Simulation summary

Crystal, Space group, System, Theory, Remark, Result
alpha-Al2O3, -, "C_O–La_Al center, charge +1, spin 1/2, about C1 symmetry, nucleus: O with 1 C at 1.45 Å and 2 Al at 1.86 to 1.98 Å, 1.45 Å from the atom with the most spin", PBEsol on HSE06 geometries, this charge is never the stable one, isotropic ¹⁷O hyperfine coupling a -2.61 MHz; axial ¹⁷O hyperfine coupling b (A∥ = a + 2b) -11.7 MHz; quadrupole coupling eQVzz/h of ¹⁷O -7.95 MHz; net spin on the atom (in its Voronoi cell) 0.065 electrons
baddeleyite-type HfO2, -, "Ca_Hf–N_O center, charge +1, spin 1, on the O site with 3 Hf at a mean 2.08 Å, about C1 symmetry, nucleus: O with 3 Hf at 2.07 to 2.12 Å, 2.55 Å from the atom with the most spin", DD-PBE0 on HSE06 geometries, -, isotropic ¹⁷O hyperfine coupling a -8.75 MHz; axial ¹⁷O hyperfine coupling b (A∥ = a + 2b) -5.26 MHz; quadrupole coupling eQVzz/h of ¹⁷O -1.02 MHz; net spin on the atom (in its Voronoi cell) 0.059 electrons
monoclinic ZrO2, -, "Os_Zr center, charge -1, spin 1/2, about C1 symmetry, nucleus: O with 3 Zr at 2.09 to 2.15 Å, 2.74 Å from the atom with the most spin", r2SCAN on HSE06 geometries, in a test radical the isotropic part was over 25% off the all-electron value, isotropic ¹⁷O hyperfine coupling a -32.6 MHz; axial ¹⁷O hyperfine coupling b (A∥ = a + 2b) -6.51 MHz
ordered Hf0.5Zr0.5O2, Pc, "W_Hf–V_O center, polar orthorhombic phase, Hf and Zr in alternate (001) planes, charge +1, spin 1/2, on the O site with 2 Hf and 2 Zr at a mean 2.19 Å, about C1 symmetry, nucleus: O with 1 W at 2.14 Å, 2 Zr at 2.16 to 2.23 Å, 1 Hf at 2.17 Å and 1 O at 2.45 Å, 2.14 Å from the atom with the most spin", PBEsol on HSE06 geometries, -, isotropic ¹⁷O hyperfine coupling a 1.66 MHz; axial ¹⁷O hyperfine coupling b (A∥ = a + 2b) -3.27 MHz; quadrupole coupling eQVzz/h of ¹⁷O -3.10 MHz; net spin on the atom (in its Voronoi cell) 0.036 electrons